DFT results

RhTaO4 (I41md); HSE06@PBE; calculated direct gap E$_{g}$,dir 2.674 eV
AgW (Pm$\bar{3}$m, cubic); revPBE; density of states within about 0.4 eV of the Fermi energy 1.121 states/eV per atom; mixing enthalpy (reference states: W and Ag, both in space group Im$\bar{3}$m) 1182 meV atom⁻¹
(1 1 0) Sc$_{3}$In$_{2}$N$_{5}$ surface (C2/m, monoclinic), film thickness 9.1 Å; PBEsol; calculated band gap 0.74 eV
LaAgSb$_{2}$ (P4/nmm, tetragonal), neutral La-site vacancy ($\mathrm{V_{La}}$), 32-atom supercell; r2SCAN; density of states within about 0.4 eV of the Fermi energy 0.440 states/eV per atom
CuSnO$_{2}$ (P4mm, tetragonal), atomically thin sheet, layer number N = 1; rev-vdW-DF2 (remark: doubtful); cleavage energy E$_{cl}$ 0.28 J/m²
Ti2SiGe (C2/m), (010) surface, 5.5 Å film; PBE; density of states within about 0.2 eV of the Fermi energy 0.927 states/eV per atom
GaN; PBE; unit-cell parameter a 3.219 angstrom; lattice parameter c 5.244 angstrom; vs observed: a = 3.189, c = 5.186 Å (300 K)
beta-Ge3N4 (P63/m), neutral N interstitial, 28-atom cell; PBE; total spin moment m$_{s}$ of the cell 1 Bohr magnetons; maximum local spin moment 0.405 Bohr magnetons